Computed values

HSE06+BSE predicts that alpha-tellurium dioxide (biaxial ε∥ = -1%, (110) plane) has a binding energy of the lowest zero-momentum exciton of 0.363 eV and a refractive index at 589 nm including excitonic effects of 2.542. Experimentally, unstrained TeO2 (P41212) has a refractive index of 2.26 (at 633 nm).
HSE06+BSE gives β-aluminum titanate in Cmcm ([001] axis strained uniaxially by +2%) a binding energy of the lowest zero-momentum exciton of 1.022 eV, a photon energy of the first optically allowed exciton resonance of 4.051 eV and a refractive index at 589 nm including excitonic effects of 2.050. In experiments on unstrained Al2TiO5 (Cmcm), the refractive index is 2.025 (at 589 nm, least principal value).
HSE06+BSE predicts that SiO2 in Ibam (-3.6% uniaxial strain along [100], other dimensions held) has a binding energy of the lowest zero-momentum exciton of 1.099 eV and a refractive index at 589 nm including excitonic effects of 1.610. Measurements on unstrained SiO2 (quartz) find a refractive index of 1.544 (at 589 nm, uniaxial crystal). Measurements on unstrained SiO2 (α-quartz, P3121) find an exciton binding energy of 0.6 eV (single crystal, approximate, absorption edge minus first exciton peak).
HSE06+BSE predicts that BiLuSr2O6 in C2/m (remark: doubtful) has a binding energy of the lowest zero-momentum exciton of 0.696 eV and a refractive index at 589 nm including excitonic effects of 2.185.
HSE06+BSE predicts that YbCs2Cl4 in I4/mmm (at a pressure of 1.5 GPa) (remark: doubtful: the pseudopotential, basis or grid may have caused an error) has a binding energy of the lowest zero-momentum exciton of 1.079 eV.
HSE06+BSE predicts that ZrKPO5 in C2/c has a binding energy of the lowest zero-momentum exciton of 1.558 eV, a photon energy of the first optically allowed exciton resonance of 4.532 eV and a refractive index at 589 nm including excitonic effects of 1.881.
HSE06+BSE predicts that 1:2 ordered perovskite barium calcium tantalate (shear strain of +1.5% between the [1-100] and [11-20] directions) has a binding energy of the lowest zero-momentum exciton of 0.649 eV and a refractive index at 589 nm including excitonic effects of 2.186.
HSE06+BSE predicts that HfSiO4 in I41/amd has a binding energy of the lowest zero-momentum exciton of 1.181 eV, a photon energy of the first optically allowed exciton resonance of 6.452 eV and a refractive index at 589 nm including excitonic effects of 1.928.